Calculated properties

## LaVO3 (Imma)
PBEsol+SOC results
net magnetization: 0.0 μ_B/atom

## Cr2Ir3Pt3 (Fmmm)
r2SCAN results
net magnetization: 0.6 μ_B/atom

## FeCl4 (I-42m)
rVV10 results
net magnetization: 0.8 μ_B/atom

## Co4NiVS8 (R3m)
PBEsol results
net magnetization: 0.1 μ_B/atom

## Ag2FeSiS4 (Pc), moments aligned ↑↑↓↓
PBEsol results
net magnetization: 0.0 μ_B/atom

## Mn4Pt2CuAg (C222)
AM05 results
net magnetization: 0.0 μ_B/atom

## MnPd (P4/mmm)
LDA results
net magnetization: 0.0 μ_B/atom

## Fe5Zn (Cmmm)
r2SCAN results
net magnetization: 2.2 μ_B/atom

## VS2 (Pa-3), parallel spin alignment
PBEsol results
net magnetization: 1.0 μ_B/atom

## double perovskite Ba2ErNbO6
PBEsol results
net magnetization: 0.3 μ_B/atom

## ScCo2Sn (Pm-3m)
HSE12s results
net magnetization: 0.6 μ_B/atom
observed: ScCo2Sn (Fm-3m): saturation moment per atom = 0.255 μB (at 4.2 or 5 K)

## MoAu5 (P-62m)
HSE06 results
remark: doubtful: the run may have ended in a false, metastable or unconverged electronic or spin state
net magnetization: 0.2 μ_B/atom

## Co3GaGe2 (P6/mmm)
BLYP results
net magnetization: 0.1 μ_B/atom

## MnSe (P-3m1), (0001) in-plane biaxial strain of +1%
rev-vdW-DF2 results
net magnetization: 0.0 μ_B/atom

## FeIr6Cu (P4/mmm)
LDA results
net magnetization: 0.0 μ_B/atom

## GdNiO2 (R-3m)
MGGAC results
net magnetization: 1.5 μ_B/atom

## FeCo5Al2 (I4/mmm)
MS-PBEl results
net magnetization: 1.2 μ_B/atom

## Cu3Co4Ni5 (Pmm2), at 15 GPa
PBEsol results
net magnetization: 0.8 μ_B/atom

## EuZnSbF (P4/nmm)
HSE06 results
net magnetization: 1.7 μ_B/atom

## Sc2CoCrO6 (R-3)
BEEF-vdW results
net magnetization: 0.3 μ_B/atom

## Eu2O2Se (P-3m1), same cell size and shape as Eu2O2S
HSE06 results
net magnetization: 2.4 μ_B/atom

## TaMoCo (P3m1)
rSCAN results
net magnetization: 0.5 μ_B/atom

## Mn2In3 (P4/m)
r2SCAN results
remark: not the ground state
net magnetization: 1.6 μ_B/atom

## TaWMo4CoIr (Pmm2)
HSE06 results
net magnetization: 0.4 μ_B/atom

## EuCoRh4P2 (Immm)
r2SCAN results
net magnetization: 1.0 μ_B/atom

## Gd2InO2 (I4/mmm)
PBEsol+U+SOC results
net magnetization: 2.9 μ_B/atom

## Cu2FeAlO4 (P-3m1)
LAK results
net magnetization: 0.6 μ_B/atom

## Sr3RuFe2O9 (P-3m1)
HSE06 results
net magnetization: 0.8 μ_B/atom

## HfVS2Se2 (P-3m1)
rMS-RPBEl results
net magnetization: 0.2 μ_B/atom

## UPdSb2 (P4/nmm)
r2SCAN results
net magnetization: 0.0 μ_B/atom

## VSnNbS6 (Cm)
LDA results
remark: doubtful: the smearing may have much effect on the result
net magnetization: 0.1 μ_B/atom

## VFeIrNi (Pmmm)
HLE17 results
remark: doubtful
net magnetization: 0.3 μ_B/atom